Computed values

crystal  space group  theory  result
Co3GaSn5  C2/m  r2SCAN meta-GGA  mean Bader charge on cobalt atoms -0.55 e; mean Bader charge on gallium atoms 0.22 e; mean Bader charge on tin atoms 0.28 e
C<sub>12</sub>H<sub>22</sub>Au<sub>2</sub>Cl<sub>6</sub>F<sub>4</sub>P<sub>2</sub>  C2/m  r2SCAN+rVV10  shortest C–H bond length 1.09 Å; shortest C–F bond length 1.35 Å; minimum C–C interatomic distance 1.53 Å; shortest C–Cl bond length 1.78 Å; shortest C–P bond length 1.85 Å; shortest Au–P bond length 2.20 Å
Y<sub>3</sub>AsSe<sub>2</sub>  P-3m1  r2SCAN meta-GGA  plasma frequency ω<sub>p</sub> 5.39 eV; Fermi velocity v<sub>F</sub> (rms) 8.20 ×10⁵ m/s; electrical resistivity times electron MFP 14.4 ×10⁻¹⁶ Ω m²; minimum unscreened plasma frequency 5.32 eV; Drude plasma energy (maximum over directions) 5.42 eV; product of resistivity and electron mean free path along the most favourable axis 14.2 ×10⁻¹⁶ Ω m²
MgSnSe2  R-3m  r2SCAN shifted to the HSE06 gap  ordinary refractive index at 589 nm 4.11; n (E ∥ c, λ = 589 nm) 4.25
CdZnGe2As4  I-4  r2SCAN meta-GGA  E(VB) − E(VB−1) 0.00 eV
CsBi(SO4)2  R-3  HSE06 hybrid DFT  computed E<sub>g</sub> 5.98 eV
Mg<sub>3</sub>VO<sub>4</sub>  Cmmm  r2SCAN+U shifted to the HSE06 gap  RI (long-wavelength limit) 1.84; electronic part of the relative permittivity (ε<sub>el</sub>) 3.37; refractive index at 589 nm 1.87; birefringence Δn at long wavelengths 0.057; Δn(589 nm) 0.070; ν<sub>d</sub> 42
Hf<sub>2</sub>Co<sub>2</sub>Pt  P4/mbm  r2SCAN meta-GGA  V/N 15.5 Å^3/atom
Ba<sub>2</sub>MnSe<sub>3</sub>  Pnma  HSE06 hybrid DFT  computed smallest direct gap 2.53 eV
Na<sub>3</sub>P<sub>3</sub>O<sub>6</sub>N<sub>3</sub>H<sub>3</sub>·H<sub>2</sub>O  C2  r2SCAN meta-GGA  E(VB) − E(VB−1) 0.05 eV
K<sub>2</sub>Ge<sub>4</sub>O<sub>7</sub>  P-3m1  r2SCAN meta-GGA  elastic shear modulus 32.0 GPa; Young's modulus 80.9 GPa; Poisson's ratio (μ) 0.27; mass density 3.79 g/cm^3; modulus of hydrostatic compression 49.3 GPa; universal anisotropy 2.0
Ba<sub>4</sub>MgRe<sub>2</sub>O<sub>12</sub>  R3m  r2SCAN meta-GGA  main component V<sub>zz</sub> of the EFG tensor at Mg 0.12 ×10²¹ V/m²; η of the EFG at Mg 0.00; modulus of the magnesium nuclear quadrupole coupling e²Qq/h 0.575 MHz; max. NQR freq. (Mg) 0.173 MHz
CsTlWBr<sub>6</sub>  P-31c  r2SCAN+U+rVV10  avg. spin mag. moment per W (own + induced) 2 μ_B
FeRh<sub>6</sub>Pt  P-6m2  r2SCAN meta-GGA  DOS at the Fermi level 1.09 per eV per atom
Nb3Sb(PO4)6  Pc  r2SCAN meta-GGA  occupation n_4d per Nb atom 2.5; band center ε_4d − E<sub>VBM</sub> of occupied Nb states -5.96 eV; occupation n_5s per Sb atom 1.8; band center ε_5s − E<sub>VBM</sub> of occupied Sb states -5.39 eV; occupation n_5p per Sb atom 1.2; band center ε_5p − E<sub>VBM</sub> of occupied Sb states -5.98 eV
CaZnSn  P6<sub>3</sub>mc  r2SCAN meta-GGA  interband ε<sub>2</sub> at 0.5 eV 5.7; interband ε<sub>2</sub> at 0.75 eV 1.7; interband ε<sub>2</sub> at 1 eV 1.6; interband ε<sub>2</sub> at 1.25 eV 9.8; interband ε<sub>2</sub> at 1.5 eV 16; interband ε<sub>2</sub> at 2 eV 35
Ag5VO4F2  Amm2  r2SCAN shifted to the HSE06 gap  computed excess of the optical onset over the energy gap 0.86 eV; direct absorption onset at α = 10 μm⁻¹ 3.29 eV; α<sub>direct</sub> at λ = 589 nm 0.00 per μm; η<sub>max</sub> of an ideal 0.5 μm thick solar cell (direct transitions only) 4.9 %
WFeP  P2<sub>1</sub>/m  r2SCAN meta-GGA  mean Bader charge on tungsten atoms 0.91 e; mean Bader charge on iron atoms 0.08 e; mean Bader charge on phosphorus atoms -0.99 e
Ti5CuBi3  P63/mcm  r2SCAN meta-GGA  shortest Ti–Cu bond length 2.59 Å; minimum Ti–Ti interatomic distance 2.79 Å; shortest Ti–Bi bond length 2.83 Å
TbMn2Si2  I4/mmm  r2SCAN meta-GGA  main component V<sub>zz</sub> of the EFG tensor at Mn -0.86 ×10²¹ V/m²; η of the EFG at Mn 0.92; modulus of the manganese nuclear quadrupole coupling e²Qq/h 6.86 MHz; max. NQR freq. (Mn) 1.84 MHz; main component V<sub>zz</sub> of the EFG tensor at Si 1.60 ×10²¹ V/m²; η of the EFG at Si 0.14
Y<sub>5</sub>PtAg<sub>2</sub>  Pbam  r2SCAN meta-GGA  plasma frequency ω<sub>p</sub> 2.22 eV; Fermi velocity v<sub>F</sub> (rms) 2.29 ×10⁵ m/s; electrical resistivity times electron MFP 24.8 ×10⁻¹⁶ Ω m²; minimum unscreened plasma frequency 1.51 eV; Drude plasma energy (maximum over directions) 2.64 eV; product of resistivity and electron mean free path along the most favourable axis 19.6 ×10⁻¹⁶ Ω m²
TiV<sub>6</sub>Sn<sub>6</sub>  P6/mmm  r2SCAN meta-GGA  ΔE<sub>f</sub> -0.15 eV atom⁻¹
(HBr)(Br2)  P-1  r2SCAN+rVV10  computed E<sub>g</sub> 1.78 eV
Ca<sub>2</sub>CuIn<sub>8</sub>  P4/mmm  r2SCAN meta-GGA  interband ε<sub>2</sub> at 0.5 eV 110; interband ε<sub>2</sub> at 0.75 eV 83; interband ε<sub>2</sub> at 1 eV 49; interband ε<sub>2</sub> at 1.25 eV 44; interband ε<sub>2</sub> at 1.5 eV 41; interband ε<sub>2</sub> at 2 eV 18
YbBe13  Fm-3c  r2SCAN meta-GGA  DOS at the Fermi level 0.19 per eV per atom
CoFe(PO4)F  Cc  r2SCAN+U shifted to the HSE06 gap  refractive index n at 11° from [100] (λ = 589 nm) 1.72; refractive index n<sub>b</sub> at 589 nm 1.73; n(589 nm) at 18° from c 1.74
La<sub>5</sub>Au<sub>3</sub>  P6<sub>3</sub>/mcm  r2SCAN meta-GGA  volume-normalized absorption cross section of a small nanosphere in water (400–700 nm) 26 μm²/μm³; volume-normalized absorption cross section of a small nanosphere in water (700–1350 nm) 4.1 μm²/μm³
Cs<sub>3</sub>IrH<sub>6</sub>  Fm-3m  r2SCAN shifted to the HSE06 gap  direct absorption onset at α = 10 μm⁻¹ 4.99 eV; α<sub>direct</sub> at λ = 589 nm 0.00 per μm; η<sub>max</sub> of an ideal 0.5 μm thick solar cell (direct transitions only) 0.0 %
Ag<sub>6</sub>ZnIn  P4/mmm  r2SCAN meta-GGA  modulus of the indium nuclear quadrupole coupling e²Qq/h 55.7 MHz; max. NQR freq. (In) 9.28 MHz
NiCu4Au2  I4/mmm  r2SCAN meta-GGA  computed E<sub>g</sub>^SOC 0.00 eV
Sn6NbOF15  Cc  r2SCAN shifted to the HSE06 gap  direct absorption onset at α = 1 μm⁻¹ 4.00 eV; computed excess of the optical onset over the energy gap 0.05 eV; direct absorption onset at α = 10 μm⁻¹ 4.70 eV; α<sub>direct</sub> at λ = 589 nm 0.00 per μm; η<sub>max</sub> of an ideal 0.5 μm thick solar cell (direct transitions only) 0.0 %
La5NiGe2  Pbam  r2SCAN meta-GGA  optical reflectivity R at 450 nm 48 %; optical reflectivity R at 550 nm 51 %; optical reflectivity R at 633 nm 52 %; optical reflectivity R at 650 nm 52 %